r2SCAN predicts that CaEuRh2In4 in Amm2 has a volume of 22.6 Å³ per atom.
r2SCAN predicts that Zr3Pd4Bi2Sb2 in I-42m has a volume of 23.6 Å³ per atom.
r2SCAN+rVV10 gives Cu₃Ga₃Te₄Se₂ in C2 a volume of 25.1 Å³ per atom.
r2SCAN gives Rh₂In₅ in C2/m a volume of 20.3 Å³ per atom.
r2SCAN gives Sr2Au2Ge in C2/m a volume of 27.4 Å³ per atom.
r2SCAN predicts that SrTiIr2Al in I-4m2 has a volume of 19.4 Å³ per atom.
r2SCAN gives Cs₂K₃IrO₆ in C2/m a volume of 19.5 Å³ per atom.
r2SCAN+U gives K₃NpF₈ in I4/mmm a volume of 17.0 Å³ per atom.
r2SCAN+rVV10 predicts that C₁₆H₈Ag₂F₆N₂O₄ in C2/c has a volume of 10.7 Å³ per atom.
r2SCAN predicts that TlAgNpS₃ in Cmcm has a volume of 25.0 Å³ per atom.
r2SCAN predicts that SrMg2Pd2Sn2 in R-3m has a volume of 22.9 Å³ per atom.
r2SCAN predicts that KLuBeS3 in Cmcm has a volume of 22.6 Å³ per atom.
r2SCAN predicts that Ca₂AgGaF₈ in Cmmm has a volume of 14.6 Å³ per atom.
r2SCAN predicts that CaAl2SiO6 in P2/c has a volume of 10.6 Å³ per atom.
r2SCAN+rVV10 gives Rb₄GaCl₅ in I4 a volume of 33.2 Å³ per atom.
r2SCAN+U gives KNaMnO₂ in Cccm a volume of 15.5 Å³ per atom.